Computed values

Al2SeS2 (space group I41md)
functional: r2SCAN+rVV10
volume per atom: 24 Å³ per atom

Ruddlesden-Popper SrLa2Al2O7 (space group I4/mmm)
functional: r2SCAN+rVV10
volume per atom: 12 Å³ per atom

trigonal Fe2Co3Ge (space group P-3m1, No. 164)
functional: r2SCAN
volume per atom: 12 Å³ per atom

Sc5Se2 (space group C2/c)
functional: r2SCAN
volume per atom: 22 Å³ per atom